Simulation summary

Crystal & Space group & Functional & Formation energy referenced to the P63mc phases of GaP and GaSb [meV/atom] \\
\hline
Ga₄SbP₃ & P6₃mc, #186 & PET-OMat-S (machine-learned potential) & 40.16 \\